Calculated properties

1. hydroxylated bixbyite Y2O3(111), with 3.1 bridging OH per nm², reaction OH* + MeOH → OMe* + H2O (surface group's replacement), 1.94 nm² cell: r²SCAN+rVV10 (remark: the product isn't quite the equation's) d(Y–O) of the new bond in the product 2.42 Å